solid Cr(tBu-amd)2(C4H6N3) (C4H6N3 has SMILES Cc1n[n-]c(C)n1), crystal of discrete molecules packed in C2/c, 2 f.u. in the primitive cell by rev-vdW-DF2 (remark: this method missed its lab check on differences between like compounds; melting and decomposition are ignored; this method overstates metal-organics' vapor pressures, on average over tenfold; this functional's sublimation energies depend on the pseudopotentials) → common logarithm of the equilibrium vapor pressure in Pa at 25 °C -6.8, common logarithm of the equilibrium vapor pressure in Pa at 150 °C 0.7, common logarithm of the equilibrium vapor pressure in Pa at 200 °C 2.5, common logarithm of the equilibrium vapor pressure in Pa at 250 °C 4.0, temperature giving 1 Torr saturation vapor pressure over the solid 461 K
solid Ni(C12H28NP2Se)2 (C12H28NP2Se has SMILES CC(C)P(N=P([Se-])(C(C)C)C(C)C)C(C)C), crystal of discrete molecules packed in P21/c, 2 f.u. in the primitive cell by rev-vdW-DF2 (remark: this method missed its lab check on differences between like compounds; melting and decomposition are ignored; this method overstates metal-organics' vapor pressures, on average over tenfold; this functional's sublimation energies depend on the pseudopotentials) → common logarithm of the equilibrium vapor pressure in Pa at 275 °C 0.9
solid Os(C7H7O)(C5H5) (C7H7O has SMILES CC([O-])=C1C=CC=C1), molecular crystal, space group P21/c, Z = 4 in the primitive cell, hypothetical structure based on the Ru analogue by r²SCAN-D4//rev-vdW-DF2 (remark: the same calculation in rev-vdW-DF2 missed its lab check on differences between like compounds; melting and decomposition are ignored; this method overstates metal-organics' vapor pressures, on average over tenfold) → common logarithm of the equilibrium vapor pressure in Pa at 25 °C -1.2, common logarithm of the equilibrium vapor pressure in Pa at 75 °C 1.4, common logarithm of the equilibrium vapor pressure in Pa at 125 °C 3.2, common logarithm of the equilibrium vapor pressure in Pa at 175 °C 4.7, temperature giving 1 Torr saturation vapor pressure over the solid 367 K
solid Mn(C5H4I)(CO)3 (C5H4I has SMILES Ic1cc[cH-]c1), molecular crystal, space group P212121, 4 formula units per primitive cell by r²SCAN+rVV10//rev-vdW-DF2 (remark: the same calculation in rev-vdW-DF2 missed its lab check on differences between like compounds; melting and decomposition are ignored; a very soft mode may overstate the entropy and pressure) → common logarithm of the equilibrium vapor pressure in Pa at 0 °C -1.9, common logarithm of the equilibrium vapor pressure in Pa at 25 °C -0.4, common logarithm of the equilibrium vapor pressure in Pa at 50 °C 0.9, common logarithm of the equilibrium vapor pressure in Pa at 100 °C 2.9, temperature giving 1 Torr saturation vapor pressure over the solid 353 K
solid Mn2(C4H14NSi2)4 (C4H14NSi2 has SMILES C[SiH](C)[N-][SiH](C)C), molecular crystal, sp. gr. P-1, Z(primitive) = 1 by r²SCAN+rVV10//rev-vdW-DF2 (remark: the same calculation in rev-vdW-DF2 missed its lab check on differences between like compounds; melting and decomposition are ignored; the crystal's bond lengths may be wrong, to judge by measurements; a very soft mode may overstate the entropy and pressure) → common logarithm of the equilibrium vapor pressure in Pa at 25 °C -8.6, common logarithm of the equilibrium vapor pressure in Pa at 150 °C -0.1, common logarithm of the equilibrium vapor pressure in Pa at 200 °C 2.1, common logarithm of the equilibrium vapor pressure in Pa at 250 °C 3.8, temperature giving 1 Torr saturation vapor pressure over the solid 474 K
Bi(O2CCF3)3(s), molecules joined by long bonds, space group P21/c, 4 formula units per primitive cell by rev-vdW-DF2 (remark: this method missed its lab check on differences between like compounds; melting and decomposition are ignored; this method overstates metal-organics' vapor pressures, on average over tenfold; a very soft mode may overstate the entropy and pressure; this functional's sublimation energies depend on the pseudopotentials) → common logarithm of the equilibrium vapor pressure in Pa at 25 °C -7.9, common logarithm of the equilibrium vapor pressure in Pa at 175 °C 0.8, common logarithm of the equilibrium vapor pressure in Pa at 225 °C 2.5, common logarithm of the equilibrium vapor pressure in Pa at 275 °C 3.9, temperature giving 1 Torr saturation vapor pressure over the solid 486 K
solid C10H20ClN2Sb (SMILES CC(C)(C)[N]1C=C[N](C(C)(C)C)[Sb]1[Cl]), molecular crystal, space group 61 (Pbca), unit cell of 8 formula units by r²SCAN+rVV10//rev-vdW-DF2 (remark: the same calculation in rev-vdW-DF2 missed its lab check on differences between like compounds; melting and decomposition are ignored; the crystal's bond lengths may be wrong, to judge by measurements; the molecule's bonding changes as it leaves the crystal) → common logarithm of the equilibrium vapor pressure in Pa at 25 °C -3.5, common logarithm of the equilibrium vapor pressure in Pa at 100 °C 0.4, common logarithm of the equilibrium vapor pressure in Pa at 150 °C 2.2, common logarithm of the equilibrium vapor pressure in Pa at 200 °C 3.7, temperature giving 1 Torr saturation vapor pressure over the solid 420 K
solid Mn2(C7H12N3)2(C5H5)2 (C7H12N3 has SMILES C1CN=C2[N-]CCCN2C1), molecular crystal, sp. gr. P-1, Z(primitive) = 1 by r²SCAN+rVV10//rev-vdW-DF2 (remark: the same calculation in rev-vdW-DF2 missed its lab check on differences between like compounds; melting and decomposition are ignored; the crystal's bond lengths may be wrong, to judge by measurements; a very soft mode may overstate the entropy and pressure) → common logarithm of the equilibrium vapor pressure in Pa at 25 °C -11.7, common logarithm of the equilibrium vapor pressure in Pa at 200 °C -0.7, common logarithm of the equilibrium vapor pressure in Pa at 250 °C 1.1, common logarithm of the equilibrium vapor pressure in Pa at 300 °C 2.6, temperature giving 1 Torr saturation vapor pressure over the solid 557 K